| Crystal | Symmetry | Functional | Remark | Result | observed |
|---|---|---|---|---|---|
| Nb2CSTe | P3m1 | optB88-vdW | - | volume 18.1 Å³ per atom | - |
| BiSbTe3 | Cc | GGA-PBEsol | - | volume 32.2 Å³ per atom | - |
| SrPbOSe2 | Pnma | r²SCAN | - | volume 24.7 Å³ per atom | - |
| Ni3Sb | P63/mmc | RPA@PBEsol | doubtful: it includes the strain energy of another functional's geometry | formation energy -0.13 eV per atom | Ni3Sb (δ, Pmmn): formation enthalpy = -75.3 kJ/mol |